formula & symmetry & case & measured & theory & result \\
\hline
Cs2KRbAu2P2 & Pm & at 8 GPa & - & SevenNet-l3i5 (machine-learned potential) & wavenumber of the lowest-lying optical phonon at the Brillouin zone centre (negative if imaginary) 57.46 cm-1 \\
LaYCu2Al6 & Amm2 & - & - & HSE & calculated energy band gap 0.00 eV \\
LiSrP & P-6m2 & - & - & r²SCAN & static ε$_r$ 17.8 \\
Ag & - & under biaxial strain of +1.5% in the (110) plane & unstrained Ag (Fm-3m): electron–phonon coupling constant 0.1 (empirical, from tunnelling, Tc and specific heat) & GGA-PBEsol & electron-phonon coupling strength λ 0.132; average distance an electron travels between collisions at 300 K 49.72 nm \\